Computed values

Substitutional B adjacent to substitutional S in Ge (germanium) (at the measured lattice, charge 0, spin 1/2, about Cs symmetry, nucleus: B with 1 S at 2.01 Å and 3 Ge at 2.13 to 2.18 Å, part of the defect, 4.16 Å from the atom with the most spin) was studied in r2SCAN on HSE06 geometries (remark: in a test radical the isotropic part was over 25% off the all-electron value), where its isotropic component of the boron-11 hyperfine interaction equals -0.23 MHz and its b(¹¹B) (A∥ = a + 2b) equals 1.12 MHz.
Within DD-PBE0 on HSE06 geometries, an Al-for-B substitution adjacent to a N vacancy in h-boron nitride (space group P6₃/mmc) (at the measured lattice, charge 0, spin 1/2, about C2 symmetry, nucleus: B with 2 N at 1.43 Å, with the most spin, mean of 2 alike) is found to have an isotropic component of the boron-11 hyperfine interaction of 253 MHz, a b(¹¹B) (A∥ = a + 2b) of 21.1 MHz, a ¹¹B quadrupolar coupling constant CQ of 3.77 MHz and an atomic spin population (Voronoi partitioning) of 0.340 electrons.
Within HSE06, substitutional B adjacent to substitutional S in cubic diamond (carbon) (charge 0, spin 1/2, about Cs symmetry, nucleus: B with 3 C at 1.55 to 1.56 Å and 1 S at 1.72 Å, part of the defect, 1.72 Å from the atom with the most spin) (remark: in a test radical the isotropic part was over 25% off the all-electron value) is found to have an isotropic component of the boron-11 hyperfine interaction of -6.71 MHz and a b(¹¹B) (A∥ = a + 2b) of 0.87 MHz.